Calculated properties

the gas-phase dissociative electron attachment e⁻ + SeO(OH) → Se(OH)⁻ + O by CCSD(T)//ωB97X-D3(BJ) (remark: not checked against measurements) → thermochemical reaction threshold ΔE(0 K) 2.33 eV
interstitial C near the interface of SiO2 on 4H-SiC(11-20), 2.2 Å into the amorphous SiO2 from interface 1, bonded to 1 O + 1 Si at charge +2, bonded to 1 O + 2 Si at charge -2 by HSE06 (remark: one site in one model) → total spin moment in charge state +1 1 Bohr magnetons, shortest bond distance from the C atom, to a neighbouring O, charge state +1 1.163 Å, partial charge of the carbon atom from intrinsic atomic orbitals, charge state +1 -0.01 e, largest Hirshfeld-projected spin on any one atom, an O atom, charge state +1 0.36 Bohr magnetons